{"formula": "titanium manganese indium carbide (TiMnInC)", "sg": "P63mc, No. 186", "xc": "r2SCAN", "elastic stiffness c13 [GPa]": 37.91, "elastic stiffness c33 [GPa]": 200.8, "elastic stiffness c44 [GPa]": 82.39, "maximum atom-resolved spin moment [Bohr magnetons]": 3.183, "ν_VRH": 0.164, "polycrystalline P-wave velocity [km s⁻¹]": 5.723}